| Compound | Symmetry | Method | Result |
|---|---|---|---|
| Ag2HgSnSe2S2 | C2, monoclinic | r2SCAN+rVV10 | density ρ 6.09 g/cm³; ΔE vs. competing phases 28 meV atom⁻¹; cohesive energy 3.02 eV/atom |
| SrZrNi2As2 | P63/mmc, hexagonal | r2SCAN meta-GGA | density ρ 6.66 g/cm³; ΔE vs. competing phases -11 meV atom⁻¹; cohesive energy 4.70 eV/atom; DOS at EF 0.34 per eV per atom |
| Sc2TeS2 | Immm, orthorhombic | r2SCAN+rVV10 | density ρ 3.76 g/cm³; ΔE vs. competing phases 25 meV atom⁻¹; cohesive energy 5.33 eV/atom |
| Sb3Se4 | C2/m, monoclinic | r2SCAN+D4 | density ρ 5.80 g/cm³; ΔE vs. competing phases 97 meV atom⁻¹; DOS at EF 0.18 per eV per atom |